Calculated properties

DFT-r2SCAN run on Mn3Co2PtIr2 in Fmm2 (remark: not the ground state) finished: calculated Eg = 0.00 eV
DFT-PBEsol run on SrTlO6I in P312, -3% strain along the [1-100] axis, no transverse cell relaxation finished: calculated Eg = 1.81 eV
DFT-HSE06 run on AuGa in P21/m finished: calculated Eg = 0.00 eV [lab value: AuGa (B31, Pnma): band gap 0 eV (a metal, no gap)]
ωB97X run on Sr2Ti3O8 in C2/m finished: calculated Eg = 9.51 eV
DFT-HSE06 run on Cs3Tl2GaO6 in C2/m, +1.5% (010) biaxial strain finished: calculated Eg = 2.34 eV
DFT-r2SCAN run on MgNi2Ga in P42/mmc finished: calculated Eg = 0.00 eV
HSE06+D3 run on C8H12S4 in P-1, at 1.5 GPa finished: calculated Eg = 2.58 eV
SCAN run on NbW2CN2 in Amm2, -3% strain along the [100] axis, no transverse cell relaxation finished: calculated Eg = 0.00 eV
DFT-HSE06 run on Al3Te2Se2 in C2/m, +1.5% (100) biaxial strain finished: calculated Eg = 0.00 eV
DFT-HSE06 run on CsNaCd2Sb2 in P-3m1, -3% uniaxial strain along [1-100] finished: calculated Eg = 0.51 eV
DFT-HSE06 run on Fe5Co6Ga in Cmmm, +0.75% shear, axes [001] and [010] finished: calculated Eg = 0.00 eV
DFT-HSE06 run on FeZnSn2O6 in R3 finished: calculated Eg = 0.00 eV